DFT results

4H-silicon carbide, Si antisite on the C site next to substitutional N on the C site, 4H polytype, charge 0, spin 1/2, on the hexagonal site of C and the quasi-cubic site of C, about Cs symmetry, nucleus: C with 4 Si at 1.87 to 1.91 Å, 3.53 Å from the atom with the most spin, mean of 2 alike
functional: DD-PBE0 on HSE06 geometries
remark: this charge is never the stable one
isotropic ¹³C hyperfine coupling a: 20.2 MHz
axial ¹³C hyperfine coupling b (A∥ = a + 2b): 0.22 MHz
net spin on the atom (in its Voronoi cell): 0.004 electrons

C [Fd-3m], Al on C's site next to interstitial C, charge -2, spin 1/2, about Cs symmetry, nucleus: C with 4 C at 1.50 to 1.56 Å, 2.17 Å from the atom with the most spin, mean of 2 alike
functional: hybrid DFT (HSE06)
isotropic ¹³C hyperfine coupling a: 43.5 MHz
axial ¹³C hyperfine coupling b (A∥ = a + 2b): 3.49 MHz
net spin on the atom (in its Voronoi cell): 0.033 electrons
net s spin on the atom (in its PAW sphere): 0.006 electrons
net p spin on the atom (in its PAW sphere): 0.014 electrons